[PBEsol+DMFT at 600 K with a fixed double counting, paramagnetic] LaThCo4B4 (P4/mmm), double counting: fixed, bands: pbesol, kelvin: 600: DMFT gap in the paramagnetic phase = 0.0 eV, DMFT mass enhancement 1/Z = 1.13, Sommerfeld coefficient γ per formula unit from DMFT = 8.6 mJ/(mol K²), max. long-lived local moment mz (DMFT, PM phase) = 0.04 Bohr magnetons, largest instantaneous local magnetic moment along one axis from DMFT = 1.42 Bohr magnetons
[r2SCAN+rVV10] MgCd₂As₂ (P4₂/nmc, no. 137): ΔHf = -0.33 eV/atom
[r2SCAN] Ag3(HSeO4)(SeO4) (P1): atomic volume = 13.7 Å^3/atom
[r2SCAN] Ir5Bi (P-1): ΔHf = 0.04 eV/atom
[r2SCAN] NbVAs₂ (P2₁/m, no. 11), (001) face: work function Φ = 4.95 eV
[the RPA on the bulk modulus (on r2SCAN's orbitals)] double hexagonal close-packed La: random phase approximation (RPA) bulk modulus B = 28 GPa; vs experimental value: bulk modulus = 28 GPa (293 K, adiabatic)
[r2SCAN+rVV10] Cu₂HgRuSe₄ (P2₁, no. 4): atomic volume = 19.5 Å^3/atom
[r2SCAN+U] TiGeO₂ (P1̄, no. 2): mass density = 4.42 g/cm³, formation energy ΔEcp relative to the most competing phases = 77 meV/atom, N(EF) = 0.04 per eV per atom